BEEF-vdW on rescaled rev-vdW-DF2 geometries predicts that subsurface interstitial B under the Ni-terminated δ-Ni$_{2}$Si(100) surface (b<a<c axes, B at 1.9 atoms per nm², lowest-energy site in the 2.15–4.3 Å depth range) (remark: the same calculation in rev-vdW-DF2 missed its lab check on pure metals; a host atom moved far off its site; metastable, as a structure with a displaced host atom lies lower) has a relative energy vs. surface B of 1.02 eV.